First-principles data

Crystal & Space group & Case & Method & Result \\
\hline
orthorhombic Ti₂NbSn(110) & #40 & t_film = 4.3 Å & PBEsol & average DOS within approximately ±0.2 eV of the Fermi level 1.343 states/eV per atom \\
orthorhombic Sc₂AlN₃ & #59 & point defect Ga_{Sc} (site 2 of 2), site fraction 1/16 & PBEsol & substitutional energy 3.9 eV \\